DFT results

Q: What does r²SCAN molecular dynamics give for the recoil ejection of NH4 from the surface of aminated monoclinic HfO2(001), with 3.8 bridging NH2 and 3.8 bridging OH per nm², then modified (added HCl: 5.7 per nm²) (kick along the outward normal to the group NH4 as a whole, which has no covalent bonds to the surface and whose N lies 0.54 Å below the highest atom, 1.06 nm² cell at 0 K, one trajectory after a recoil of 1.122 eV, the departing fragment being the kicked atoms with any ligands that hung on them, less any that have broken away) (remark: may be off, as the trajectory didn't conserve energy well)?
A: The rise of the departing fragment at 14.8 fs is 0.50 Å, the rise of the departing fragment at 31.3 fs is 1.01 Å, the rise of the departing fragment at 50.8 fs is 1.52 Å, the rise of the departing fragment at 74.8 fs is 2.01 Å, the rise of the departing fragment at 104.8 fs is 2.52 Å and the rise of the departing fragment at 136.3 fs is 3.02 Å.